r²SCAN gives interstitial H next to interstitial H in zinc-blende ZnS (space group F-43m) (charge 0) a Zn Bader charge averaged over 4 atoms located 2.4 Å from the center of the defect of 0.95 e, a S Bader charge averaged over 6 atoms located 2.7 Å from the center of the defect of -0.93 e and a Zn Bader charge averaged over 6 atoms located 4.5 Å from the center of the defect of 0.94 e.